Calculated properties

GGA-PBEsol gives a N–N defect pair (N_S–N_S) in 2H-MoS2 in P6_3/mmc (2H polytype, at the measured lattice, charge 0, D3h symmetry, local vibrational mode: the highest of 4, mainly a stretch of N-N) (remark: the structure may be metastable in r2SCAN) a harmonic wavenumber of 789 cm^-1.